Calculated properties

- NbMo₄ (I4/mmm, tetragonal): MACE-MPA-0 (machine-learned potential) formation energy 0.26 eV per atom